- BaSrPtO3 [C2/m]: r2SCAN highest polar longitudinal frequency 692 cm-1
- crocoite (lead chromate): r2SCAN highest polar longitudinal frequency 986 cm-1